Computed values

[RPBE-D3//r²SCAN+rVV10] Cr(CO)6 adsorbed on silanol-terminated α-quartz SiO2(0001), 9.7 geminal Si–OH nm⁻², coverage 0.70 per nm², intact (remark: the same calculation in r2SCAN+rVV10 missed its lab check): ΔE_ads (negative means binding) = -0.46 eV
[TASK] an O vacancy near the interface of amorphous HfO2 on monolayer WSe2, 3.5 Å into the amorphous HfO2 from interface 2, at a site bonded to 4 Hf (remark: one site in one model; one charge is only metastable; not converged with the cell's size; a lower structure may be missing; the same calculation in HSE06 missed its lab check): Fermi level at the +2/+1 charge-state crossover, relative to the monolayer WSe2 VBM = 2.32 eV
[ωB97M-V//ωB97X-D3(BJ)] breakup of the free negative ion AsOF3⁻ into AsF3⁻ and O fragments (remark: not checked against measurements; unsure, as CCSD(T) disagrees): 0 K dissociation energy = 4.13 eV
[rev-vdW-DF2//r²SCAN+rVV10] amorphous WO3 surface bearing 4.1 OH groups per square nanometer, a model of the native oxide on W metal, reaction [C2H3O2]* + Ru(tmm)(CO)3 → [C2H3O2]Ru(tmm)(CO)2* + CO (Ru(tmm)(CO)3 = tricarbonyl(trimethylenemethane)ruthenium) at a full inhibitor layer of acetic acid (bound by AcOH + OH* → C2H3O2* + H2O; 3.4 per nm²), 1.46 nm² cell (remark: not checked against measurements; one patch of a glass that a learned potential made): energy of the adsorbed products relative to the separated reactants = 0.96 eV, ΔE, separated reactants → separated products = 1.09 eV
[transition-state theory on HSE06-D3(BJ)//r²SCAN+rVV10] amorphous Al2O3 with 7.2 OH per nm², reaction O-H* + SiMe3(NMe2) → O-SiMe3* + HNMe2 (SiMe3(NMe2) = (dimethylamino)trimethylsilane), 1.11 nm² cell, gas at 10 Pa (remark: r2SCAN+rVV10 missed its lab check on sticking probabilities; a higher saddle may lie on the way; one patch of a glass that a learned potential made; the saddle may be that of another motion; the slab has a lower form): log10(net TOF / s⁻¹) at 150 °C, without competing reactions = -0.2, log10(net TOF / s⁻¹) at 250 °C, without competing reactions = -0.7, log10(net TOF / s⁻¹) at 350 °C, without competing reactions = -1.1, log10(net TOF / s⁻¹) at 450 °C, without competing reactions = -1.3
[PBE0-D3(BJ) on r²SCAN+rVV10 geometries] a-SiCN:H (39 at.% H, Si36N22C28H54), reaction Si-H + HF → Si-F + H2 of one molecule with one Si-H bond, at one 1.5 Å bond picked for a low product, with the attacked Si bonded to 1 H, 2 N and 1 C, and the leaving H to 1 Si (remark: not checked against measurements; the glass is a bond-switching model): pre-reactive complex energy relative to the separated reactants (free molecule and empty glass) = -0.36 eV
[ωB97M-V//r²SCAN+rVV10] a-Si3N4 with 4.3 NH2/nm² and 4.3 NH/nm², reaction [C2H3O2]* + HfCp2Cl2 → Cl* + [C2H3O2]Hf(C5H5)2Cl (HfCp2Cl2 = dichlorobis(cyclopentadienyl)hafnium) at a full inhibitor layer of acetic acid (bound by AcOH + NH2* → C2H3O2* + NH3; 4.3 per nm²), 1.16 nm² cell (remark: not checked against measurements; its edge-sharing tetrahedra may be unusually reactive; one patch of a glass that a learned potential made; the slab has a lower form): ΔE, separated reactants → separated products = 1.54 eV
[a collision-limit estimate on CCSD(T)//PBE0-D3(BJ)] the gas-phase reaction Mg(SiMe3)2 → Mg(SiMe3) + SiMe3 (remark: not checked against measurements): upper limit of log10 k∞ (k∞ in s⁻¹) at 200 °C = -6.5, upper limit of log10 k∞ (k∞ in s⁻¹) at 300 °C = -2.1, upper limit of log10 k∞ (k∞ in s⁻¹) at 400 °C = 1.0